Simulation summary

V3Mo3Al2 (R32)
functional: r2SCAN
EFG tensor eigenvalue V_zz for V: 2.45 ×10²¹ V/m²
V-site field-gradient asymmetry parameter: 0.26
magnitude of the V quadrupole coupling constant: 3.07 MHz
frequency of the uppermost V NQR line: 0.654 MHz
EFG tensor eigenvalue V_zz for Mo: 15.9 ×10²¹ V/m²
Mo-site field-gradient asymmetry parameter: 0.10